| crystal | symmetry | method | remark | formation energy [eV atom⁻¹] | expt. |
|---|---|---|---|---|---|
| MgIn2SiO6 | P-6m2, hexagonal | MACE-MPA-0 (machine-learned potential) | - | -2.06 | - |
| IrPt3GeSi3 | Pm, monoclinic | r²SCAN | doubtful: it includes the strain energy of another functional's geometry | -0.67 | - |
| CaMn2Se3 | P-3m1, trigonal | PBEsol | not the ground state | -0.77 | - |
| SnC3O8 | C2/m, monoclinic | PBEsol | doubtful: it includes the strain energy of another functional's geometry | 0.16 | - |
| Ga3Al3Sb2N4 | Cm, monoclinic | PET-OMat-S (machine-learned potential) | - | -0.40 | - |
| Sr5Bi3 | P63/mcm | PBEsol | - | -0.92 | - |
| Pb3HgO4 | P4/mmm | rVV10 | - | -0.91 | - |
| PbSeO4 | C2/c | PBEsol | - | -0.93 | PbSeO4 (orthorhombic): formation enthalpy -617 kJ/mol |
| Ba4Y2ScSbSe10 | Cm | r²SCAN | - | -1.98 | - |
| Ti2NbVN4 | C2/m, monoclinic | PET-MAD-S 1.6 (machine-learned potential) | - | -1.59 | - |
| TiTaNbN3 | P3m1, trigonal | PET-OMat-S (machine-learned potential) | - | -1.22 | - |
| YTiO3 | P63/mmc | MACE-MPA-0 (machine-learned potential) | - | -3.33 | - |
| TiMoN2 | R-3m | r²SCAN | doubtful: it includes the strain energy of another functional's geometry | -1.09 | - |
| GeO2 | P6322 | SevenNet-0 (machine-learned potential) | - | -1.63 | GeO2 (phase not stated): formation enthalpy -131.7 kcal/mol (298 K) |
| CaSrHfZrO6 | F-43m, cubic | PBE | - | -3.34 | - |
| Cs2SeBr3I3 | R3m, rhombohedral | PBE | doubtful: it includes the strain energy of another functional's geometry | -0.94 | - |
| ordered LiI0.75Cl0.25 | Pm-3m, cubic | PET-MAD-S 1.6+D3(BJ) (machine-learned potential) | - | -1.68 | - |
| WReS2Se2 | P-6m2, hexagonal | PBEsol | doubtful: it includes the strain energy of another functional's geometry | -0.52 | - |
| WSnS3Te | P3m1, trigonal | PBE | doubtful: it includes the strain energy of another functional's geometry | -0.16 | - |
| ZB indium phosphide | - | PET-OMat-S (machine-learned potential) | - | -0.23 | formation enthalpy -88.7 kJ/mol (298 K) |
| SbBPAs | R3m, rhombohedral | PBE | doubtful: it includes the strain energy of another functional's geometry | 0.25 | - |
| Ga4C | Pm-3m, cubic | MS2 | - | 0.68 | - |
| LuAP | R3c, rhombohedral | rSCAN | doubtful: it includes the strain energy of another functional's geometry | -3.71 | - |
| barium disilicide | R-3m, rhombohedral | LDA | - | -0.42 | BaSi2 (Pnma): formation enthalpy -36.6 kcal/mol (298 K) |